DFT results

Task: estimate the r²SCAN result for a K atom occupying a B lattice site (KB) in Al<sub>7</sub>BN<sub>8</sub> [Cm, No. 8] (chemically ordered alloy) (remark: this charge state isn't settled).
Answer: Q<sub>Bader</sub>(K), q = +4 0.77 e and Q<sub>Bader</sub>(K), q = -2 0.70 e

Q: What does r²SCAN give for an interstitial K atom (K<sub>i</sub>) in FeSi-type ruthenium monosilicide (remark: the guest may have taken a host atom's site; this charge state isn't settled)?
A: The Q<sub>Bader</sub>(K), q = -1 is 0.45 e.